Compound & System & Method & Remark & Fermi-referenced Ru 3d5/2 XPS binding energy calibrated to a single measured peak [eV] & ΔBE(Ru 3d5/2) vs. the substrate peak [eV] & Initial-state Ru 3d5/2 chemical shift referenced to the substrate signal [eV] & Ru 3d5/2 XPS shift due to final-state effects, measured from the substrate's own peak [eV] \\
\hline
Ru(0001)-p(2×2)-O (θ = 1/4, hcp sites) & surface Ru atom (bonded to O and 9 Ru, and to I of the adsorbate; 1.1 Å below the adsorbate-free surface's top heavy atom; one of 3 alike) beside reacted HI (split into I (on Ru) and H (on Ru)), adsorbed at an areal density of 0.99/nm² & r2SCAN ΔSCF on r2SCAN+rVV10 geometries & its lab check passed, but had no case like this; other products may be lower & 280.16 & 0.16 & 0.21 & -0.05 \\